DFT results

## diamond cubic silicon, F_i-Ga_Si associate, net charge 0 e
DFT (r2SCAN) results
remark: such values missed their lab check; one k-point can split like atoms by about 0.3 eV; the frozen core may make Si's shifts 10 to 20% too large
initial-state Si 2p binding-energy shift from the perfect crystal (one atom 2.5 Å from the defect's centre): -0.40 eV
initial-state Si 2p binding-energy shift from the perfect crystal (one atom 2.6 Å from the defect's centre, the lower in value of 2 sorts there): -0.39 eV
initial-state Si 2p binding-energy shift from the perfect crystal (one atom 2.6 Å from the defect's centre, the higher in value of 2 sorts there): 0.88 eV
initial-state Si 2p binding-energy shift from the perfect crystal (one atom 2.7 Å from the defect's centre): -0.37 eV
initial-state Si 2p binding-energy shift from the perfect crystal (one atom 3.7 Å from the defect's centre): 0.01 eV
initial-state Si 2p binding-energy shift from the perfect crystal (mean over 2 atoms 3.8 Å from the defect's centre, the lower in value of 2 sorts there): -0.04 eV

## alpha-quartz silicon dioxide, H_i-Zr_Si associate, net charge -1 e
DFT (r2SCAN) results
remark: such values missed their lab check; the frozen core may make Si's shifts 10 to 20% too large
initial-state Si 2p binding-energy shift from the perfect crystal (one atom 2.2 Å from the defect's centre): -1.53 eV
initial-state Si 2p binding-energy shift from the perfect crystal (one atom 3.0 Å from the defect's centre): -1.28 eV
initial-state Si 2p binding-energy shift from the perfect crystal (one atom 3.5 Å from the defect's centre): -0.81 eV
initial-state Si 2p binding-energy shift from the perfect crystal (one atom 3.9 Å from the defect's centre): -1.02 eV
initial-state Si 2p binding-energy shift from the perfect crystal (one atom 4.2 Å from the defect's centre): -1.06 eV